According to DFT (r2SCAN), a Zn atom (bonded to 5 O; 2.60 Å from the defect) at an O vacancy holding two H (charge 0; as two H on metals; the missing O was bonded to 1 In, 1 Ga and 2 Zn; nearest metals Ga at 1.9 Å, Zn at 2.1 Å, Zn at 2.1 Å, In at 2.4 Å and Zn at 3.3 Å) in non-crystalline In–Ga–Zn oxide with [In]:[Ga]:[Zn] = 2:1:3 (remark: not checked against measurements; a learned potential made the glass; with the core hole its sign may differ) has a ΔE$_{B}$(Zn 1s, initial state) with respect to the pristine-film Zn average of 0.15 eV and a defect-induced initial-state shift in the Zn 1s binding energy of the same atom of -0.06 eV.
According to DFT (r2SCAN), a Zn atom (with a share of the trapped electrons; neighbours O at 1.86, 1.87 and 1.95 Å; nearest metal Zn at 3.09 Å; 2.55 Å from the defect) at an O vacancy (charge 0; the missing O was bonded to 1 In and 3 Zn; nearest metals In at 1.3 Å, Zn at 1.7 Å, Zn at 2.4 Å, Zn at 2.6 Å and Zn at 3.5 Å) in amorphous In-Zn-O with In:Zn = 1:2 (remark: not checked against measurements; a learned potential made the glass; with the core hole its sign may differ) has a ΔE$_{B}$(Zn 1s, initial state) with respect to the pristine-film Zn average of 0.44 eV and a defect-induced initial-state shift in the Zn 1s binding energy of the same atom of 0.53 eV.
At the DFT (r2SCAN) level, a Zn atom (bonded to 5 O; 2.34 Å from the defect) at interstitial H (charge +1; as a hydroxyl; nearest metals Zn at 2.3 Å, Ga at 2.4 Å, Zn at 2.8 Å, In at 3.0 Å and Ga at 3.1 Å) in InGaZnO$_{4}$ in the amorphous phase (remark: not checked against measurements; a learned potential made the glass; the structure isn't a minimum in HSE06; includes a lasting rearrangement of the glass; without the cell's charged background, about 0.2 eV higher per unit of positive charge; with the core hole its sign may differ) shows a ΔE$_{B}$(Zn 1s, initial state) with respect to the pristine-film Zn average of 0.14 eV and a defect-induced initial-state shift in the Zn 1s binding energy of the same atom of 0.33 eV.
At the DFT (r2SCAN) level, a Zn atom (bonded to 4 O; 2.93 Å from the defect) at an O vacancy (charge +2; the missing O was bonded to 1 In, 1 Ga and 2 Zn; nearest metals Zn at 2.4 Å, In at 2.5 Å, Zn at 2.7 Å, Zn at 2.9 Å and Ga at 3.0 Å) in non-crystalline In–Ga–Zn oxide with [In]:[Ga]:[Zn] = 1:1:2 (remark: not checked against measurements; a learned potential made the glass; includes a lasting rearrangement of the glass; without the cell's charged background, about 0.2 eV higher per unit of positive charge; with the core hole its sign may differ) shows a ΔE$_{B}$(Zn 1s, initial state) with respect to the pristine-film Zn average of 0.09 eV and a defect-induced initial-state shift in the Zn 1s binding energy of the same atom of 0.24 eV.
At the DFT (r2SCAN) level, a Zn atom (bonded to 4 O; 3.28 Å from the defect) at an O vacancy (charge 0; the missing O was bonded to 1 Ga and 3 Zn; nearest metals Ga at 1.6 Å, Zn at 1.6 Å, Zn at 1.9 Å, Zn at 2.5 Å and Zn at 3.3 Å) in non-crystalline In–Ga–Zn oxide with [In]:[Ga]:[Zn] = 1:3:6 (remark: not checked against measurements; a learned potential made the glass; with the core hole its sign may differ) shows a ΔE$_{B}$(Zn 1s, initial state) with respect to the pristine-film Zn average of -0.04 eV and a defect-induced initial-state shift in the Zn 1s binding energy of the same atom of 0.04 eV.
At the DFT (r2SCAN) level, a Zn atom (bonded to 4 O; 3.12 Å from the defect) at an O vacancy holding one H (charge +1; as H on metal; the missing O was bonded to 2 In and 2 Zn; nearest metals In at 2.1 Å, Zn at 2.2 Å, In at 2.5 Å, Zn at 2.7 Å and Zn at 2.7 Å) in amorphous In-Zn-O with In:Zn = 1:3 (remark: not checked against measurements; a learned potential made the glass; without the cell's charged background, about 0.2 eV higher per unit of positive charge; with the core hole its sign may differ) shows a ΔE$_{B}$(Zn 1s, initial state) with respect to the pristine-film Zn average of 0.67 eV and a defect-induced initial-state shift in the Zn 1s binding energy of the same atom of 0.08 eV.
According to DFT (r2SCAN), a Zn atom (bonded to 3 O; to 4 O without the defect; 2.58 Å from the defect) at an O vacancy holding two H (charge +2; as one H on metal and a hydroxyl; the missing O was bonded to 2 Ga and 2 Zn; nearest metals Ga at 1.8 Å, Zn at 2.6 Å, Zn at 2.9 Å, Ga at 3.0 Å and Zn at 3.1 Å) in amorphous Ga-Zn-O with Ga:Zn = 1:1 (remark: not checked against measurements; a learned potential made the glass; without the cell's charged background, about 0.2 eV higher per unit of positive charge; with the core hole its sign may differ) has a ΔE$_{B}$(Zn 1s, initial state) with respect to the pristine-film Zn average of 0.81 eV and a defect-induced initial-state shift in the Zn 1s binding energy of the same atom of 0.42 eV.
At the DFT (r2SCAN) level, a Zn atom (bonded to 4 O; 3.48 Å from the defect) at an O vacancy holding one H (charge +1; as H on metal; the missing O was bonded to 1 In and 3 Zn; nearest metals In at 2.0 Å, Zn at 2.1 Å, Zn at 2.2 Å, Zn at 2.7 Å and Zn at 3.2 Å) in amorphous In-Ga-Zn oxide (In:Ga:Zn = 3:1:1) (remark: not checked against measurements; a learned potential made the glass; without the cell's charged background, about 0.2 eV higher per unit of positive charge; with the core hole its sign may differ) shows a ΔE$_{B}$(Zn 1s, initial state) with respect to the pristine-film Zn average of 0.33 eV and a defect-induced initial-state shift in the Zn 1s binding energy of the same atom of 0.43 eV.